Computed values

scheelite-type SrMoO4 in I41/a by an independent-particle absorption spectrum (r2SCAN, shifted to HSE06's gap) → calculated absorption onset relative to the band gap 0.24 eV, birefringence (λ = 589 nm) 0.047, 589 nm refractive index 2.02 [observed: refractive index = 1.91 (at 589 nm)]
CuZnW2O8 in P1, gap: HSE06, wavelength: 589, thickness: 100 by an independent-particle absorption spectrum (r2SCAN+U, shifted to HSE06's gap) → calculated absorption onset relative to the band gap 0.12 eV, 589 nm refractive index 2.20, birefringence (λ = 589 nm) 0.195
murdochite-type Ni₆MnO₈, gap: own, wavelength: 589, thickness: 200 by r2SCAN+U → calculated absorption onset relative to the band gap 0.39 eV, calculated Kane parameter E_p for the transition across the lowest direct bandgap 0.57 eV, 589 nm refractive index 2.51, birefringence (λ = 589 nm) 0.017
BaTi₂O₅ in Cmcm, no. 63, gap: HSE06, wavelength: 589, thickness: 500 by an independent-particle absorption spectrum (r2SCAN, shifted to HSE06's gap) → calculated absorption onset relative to the band gap 0.33 eV, 589 nm refractive index 2.31, birefringence (λ = 589 nm) 0.169
zinc-blende InP in F-43m by an independent-particle absorption spectrum (r2SCAN+rVV10, shifted to HSE06's gap) → calculated absorption onset relative to the band gap 0.04 eV
Cs₂NaNbSe₄ in Fddd, no. 70 by an independent-particle absorption spectrum (r2SCAN+rVV10, shifted to HSE06's gap) → calculated absorption onset relative to the band gap 0.23 eV, birefringence (λ = 589 nm) 0.017, 589 nm refractive index 2.25
NiV₂O₄(SO₃)₂ in P1̄, no. 2, gap: own, wavelength: 564, thickness: 200 by r2SCAN+U → calculated absorption onset relative to the band gap 0.10 eV, 564 nm refractive index 2.66, birefringence (λ = 564 nm) 0.230
RbPbIO₆ in P6₃22, no. 182, gap: own, wavelength: 589, thickness: 500 by r2SCAN meta-GGA → calculated absorption onset relative to the band gap 0.86 eV, calculated Kane parameter E_p for the transition across the lowest direct bandgap 0.02 eV, 589 nm refractive index 1.86, birefringence (λ = 589 nm) 0.122
Mo₂Te₃Se in P3m1, no. 156 by an independent-particle absorption spectrum (r2SCAN, shifted to HSE06's gap) → calculated absorption onset relative to the band gap 0.55 eV, birefringence (λ = 589 nm) 1.349, 589 nm refractive index 5.13
NaInO2 in R-3m by an independent-particle absorption spectrum (r2SCAN, shifted to HSE06's gap) → calculated absorption onset relative to the band gap 0.49 eV, birefringence (λ = 589 nm) 0.076, 589 nm refractive index 1.88
HgZn₂Se₃ in Cc, no. 9 by an independent-particle absorption spectrum (r2SCAN, shifted to HSE06's gap) → calculated absorption onset relative to the band gap 0.04 eV
thortveitite (Sc2Si2O7) in C2/m, gap: HSE06, wavelength: 589, thickness: 500 by an independent-particle absorption spectrum (r2SCAN, shifted to HSE06's gap) → calculated absorption onset relative to the band gap 0.31 eV, 589 nm refractive index 1.78, birefringence (λ = 589 nm) 0.062 [observed: refractive index = 1.793 (thortveitite, single crystal, at 589 nm, middle principal value)]